First-principles data

transition-state theory on r2SCAN+rVV10 run on amorphous HfO2 with 6.7×10¹⁴ OH/cm², reaction O-H* + Hf(NEtMe)4 → O-Hf(NEtMe)3* + HNEtMe (Hf(NEtMe)4 = tetrakis(ethylmethylamido)hafnium) at a full inhibitor layer of bis(dimethylamino)dimethylsilane (bound by SiMe2(NMe2)2 + H* → SiC4H12N* + C2H7N; 1.7 per nm²), in-plane cell area 1.19 nm², pressure of the gas 10 Pa (remark: not checked against measurements; a surface atom is drawn up, over an unknown barrier; an unconfirmed saddle; one patch of a glass that a learned potential made; with estimated vibrations) finished: log₁₀ of the net reaction rate per surface site (s⁻¹) at 150 °C, side reactions ignored = -15.2, log₁₀ of the net reaction rate per surface site (s⁻¹) at 250 °C, side reactions ignored = -13.4, log₁₀ of the net reaction rate per surface site (s⁻¹) at 350 °C, side reactions ignored = -12.1
transition-state theory on rev-vdW-DF2//r2SCAN+rVV10 run on pristine (100) surface of TiN, reaction Ru(tmm)(CO)3 → Ru(tmm)(CO)2* + CO* (Ru(tmm)(CO)3 = tricarbonyl(trimethylenemethane)ruthenium) at a full inhibitor layer of 2,2,6,6-tetramethyl-3,5-heptanedione (enol) (bound by Hthd → C11H19O2* + ½ H2; 1.7 per nm²), in-plane cell area 1.78 nm², pressure of the gas 10 Pa (remark: not checked against measurements; from a constrained structure, not a true saddle; with estimated vibrations) finished: Arrhenius activation energy E_a with the adsorbed state as initial state, T = 250 °C = 1.16 eV, log10 k_fwd (k_fwd in s⁻¹, adsorbed reactant) at 250 °C = 0.2, decadic logarithm of the reverse reaction rate constant, k in s⁻¹, at 250 °C = 7.1, log₁₀ of the forward reaction rate per surface site (s⁻¹) at 250 °C, back reaction ignored = -10.7
r2SCAN+rVV10 run on amorphous SiO2 with 4.1×10¹⁴ OH/cm², reaction [C8H18O3P]* + Mo(CO)6 → [C8H18O3P]Mo(CO)5* + CO at a full inhibitor layer of octylphosphonic acid (bound by OctPO3H2 + OH* → PC8H18O3* + H2O; 4.1 per nm²), less one molecule per cell,, A = 1.45 nm² per cell (remark: not checked against measurements; one patch of a glass that a learned potential made; the reference layer relaxed to a lower form; the slab has a lower form) finished: reaction energy to the adsorbed products, relative to the separated reactants = 1.15 eV